SiO2(101) (α-cristobalite, OSiMe3: 2.4 nm⁻², OH: 2.4 nm⁻²), surface Si atom (bonded to O and 2 C, and to O of the adsorbate; 1.2 Å below the adsorbate-free surface's top heavy atom) beside reacted butanal (turned into C5H11O (with CH3 from the slab, on Si)), adsorption density 0.61 nm⁻² / r2SCAN on r2SCAN+rVV10 geometries (remark: one of several forms of this termination; other products may be lower) / Bader charge on Si in the ground state 3.01 e / Si Bader charge (core-hole state, incl. hole charge) 2.62 e